HSE06-D3(BJ)//r²SCAN+rVV10 predicts that the reaction O-H* + MoOF4 → O-MoOF3* + HF at a full inhibitor layer of acetic acid (bound by AcOH + OH* → C2H3O2* + H2O; 3.4 per nm²) on amorphous SiO₂ surface with an OH density of 4.1 nm⁻² (1.45 nm² supercell) (remark: not checked against measurements; one patch of a glass that a learned potential made; the slab has a lower form) has an energy of the transition state with respect to the separated reactants of 0.96 eV, a reaction barrier from the adsorbed state of 1.96 eV, an inhibitor-induced shift in transition-state energy (inhibited minus uninhibited surface, each at its best site) of 1.47 eV, a reaction energy from the separated reactants to the adsorbed products of -0.11 eV and a ΔE_rxn (separated reactants → separated products) of 0.08 eV.